First-principles data

formula & symmetry & case & theory & work function φ [eV] \\
\hline
AgNiSn$_{2}$ & No. 164 & (10$\bar{1}$0) face, 14.3 Å film & LDA & 4.52 \\